DFT results

PBEsol ΔSCF on r²SCAN+rVV10 geometries run on Ru(0001) slab with an ordered (2×2) overlayer of O adatoms in threefold hcp positions (¼ monolayer), surface Ru atom (bonded to H, O and 9 Ru; 1.1 Å below the adsorbate-free surface's top heavy atom; one of 2 alike) beside reacted AlH3(NMe3) (split into C3H11AlN (on O and Ru) and H (on Ru)), 0.99 nm⁻² coverage (remark: its lab check passed, but had no case like this; other products may be lower) finished: Fermi-referenced Ru 3d5/2 XPS binding energy calibrated to a single measured peak = 279.97 eV, Ru 3d5/2 BE shift from the substrate signal = -0.03 eV